cubic CmPd₂ (space group Fd3̄m) | DFT (PBEsol) (remark: not the ground state) | crystal density 13.87 g cm⁻³ | ⟨d_NN⟩ 2.845 Å | lattice constant a 7.609 Å | Pd-site bond length averaged over the 6 nearest neighbours 2.690 Å